{"compound": "SbClF2", "space_group": "Cm", "method": "HSE06+D3", "net moment [μB per atom]": 0.00}
{"compound": "monoclinic CsRbSnO3", "space_group": "C2/c, monoclinic", "method": "r²SCAN", "energy of formation [eV per atom]": -1.75}